DFT results

DFT-r2SCAN gives HfZr2Ni4As4 (space group Pm) a mean atoms-in-molecules (AIM) charge on Hf of 1.69 e, a mean atoms-in-molecules (AIM) charge on Zr of 1.58 e, a mean atoms-in-molecules (AIM) charge on Ni of -0.21 e and a mean atoms-in-molecules (AIM) charge on As of -1.00 e.
r2SCAN+rVV10 gives C18H6S3 (space group P21) a ΔEf of 0.13 eV atom⁻¹.
DFT-r2SCAN predicts that PaCo2Ni (space group P4/mmm) has a real part of the dielectric function at 633 nm of 22 and an imaginary permittivity ε″ at 633 nm of 21.
DFT-r2SCAN predicts that HfTa2Ir9 (space group P4/mmm) has a real part of the dielectric function at 633 nm of 17 and an imaginary permittivity ε″ at 633 nm of 21.
DFT-r2SCAN predicts that IrPt (space group R-3m) has an atomic volume of 14.8 Å³/atom.
DFT-r2SCAN gives Sr2AlO4 (space group I4/mmm) a luminous transmittance T_lum for a 10 nm thin film of 89 %, a spectral width of the indefinite-permittivity range of 0.07 eV and a ⟨ε2^inter⟩ (800–2500 nm) of 3.9.
DFT-r2SCAN gives La2Ir3ZnSn4 (space group P-4m2) a modulus of the zinc nuclear quadrupole coupling e²Qq/h of 2.78 MHz and a highest Zn NQR frequency of 0.833 MHz.
DFT-r2SCAN predicts that LaNi9In2 (space group P4/mbm) has a d ln M/d ln V of 1.84 and a bulk modulus B of 146 GPa.
r2SCAN shifted to the HSE06 gap predicts that Tc2O2F3 (space group C2/c) has a 589 nm refractive index for polarization 34° off the c-axis of 2.76, a b-axis refractive index at 589 nm of 3.48 and an index of refraction at 16° to the a-axis for a wavelength of 589 nm of 3.25.
r2SCAN+rVV10 predicts that Tl2CaO2 (space group R-3m) has a per-atom electron population of the occupied Tl(6s) states of 1.6, a thallium 6s band centre (filled states only, valence band top at zero) of -3.80 eV, a per-atom electron population of the occupied Tl(6p) states of 1.0, a thallium 6p band centre (filled states only, valence band top at zero) of -2.70 eV, a per-atom electron population of the occupied O(2p) states of 5.1 and an oxygen 2p band centre (filled states only, valence band top at zero) of -1.76 eV.
r2SCAN+rVV10 gives EuYAuTe3 (space group Cmcm) a width of the fully spin-polarized energy window below the VBM of 0.49 eV and an E_CBM(opposite spin) − E_CBM of 0.14 eV.
r2SCAN+U gives BaMn(BO3)2 (space group R-3) a modulus of the manganese nuclear quadrupole coupling e²Qq/h of 2.35 MHz, a highest Mn NQR frequency of 0.704 MHz, an electric field gradient Vzz at B of 2.76 ×10²¹ V/m², an EFG asymmetry (B) of 0.00, a modulus of the boron nuclear quadrupole coupling e²Qq/h of 2.71 MHz and a highest B NQR frequency of 1.35 MHz.
DFT-r2SCAN gives ZrTaCo2 (space group Amm2) a net magnetic moment μ of 0.02 μB per atom.
DFT-r2SCAN gives La3WC3 (space group Cmcm) an elastic stiffness constant C11 of 152 GPa, an elastic stiffness constant C12 of 70.2 GPa, an elastic stiffness constant C13 of 57.6 GPa, an elastic stiffness constant C22 of 140 GPa, an elastic stiffness constant C23 of 53.9 GPa and an elastic stiffness constant C33 of 198 GPa.
DFT-r2SCAN gives Sr4Zr4O11 (space group Pm) an electron effective mass for density of states calculations of 1.2 m0, an effective density of states in the conduction band at 300 K of 3.3e+19 cm⁻³, an energy offset of the second conduction band from the first of 0.05 eV, a hole eff. mass of 0.38 m0, a hole DOS effective mass of 0.35 m0 and a NV (300 K) of 5.1e+18 cm⁻³.
DFT-r2SCAN gives Na2HBO2 (space group Cmcm) a r2SCAN band gap before spin-orbit correction of 5.21 eV.